First-principles data

HSE06 ΔSCF on r2SCAN geometries predicts that substitutional antimony on the indium site (Sb_In) in bixbyite indium oxide (charge +2, on the In site with 6 O at 2.18 Å, atom: In with 6 O at 2.10 to 2.33 Å, 3.4 Å from the defect) (remark: such values missed their lab check, which had only other elements) has a ΔE_B(In 3d) relative to the same site in the perfect lattice of 0.88 eV and an In 3d core-level binding energy shift relative to the average over In sites in the perfect crystal of 0.89 eV.

HSE06 ΔSCF on r2SCAN geometries gives a random atom in a-In–Ga–Zn–O with cation ratio In:Ga:Zn = 5:1:3 (without defects) (remark: not checked against measurements; a learned potential made the glass) an E_b(In 3d, highest of 8 sites) − E_b(In 3d, defect-free film mean) of 0.43 eV, a 1-sigma scatter of the indium 3d core-electron binding energy shift (ΔCEBE) across 8 sites of 0.22 eV, a site-averaged O 1s CLS (32 sites, site BE minus mean O BE in the defect-free film) of -0.06 eV, a lowest of 32 site-resolved oxygen 1s binding-energy shifts, with the oxygen mean in the defect-free film taken as zero of -0.92 eV, an E_b(O 1s, highest of 32 sites) − E_b(O 1s, defect-free film mean) of 0.81 eV and a 1-sigma scatter of the oxygen 1s core-electron binding energy shift (ΔCEBE) across 32 sites of 0.39 eV.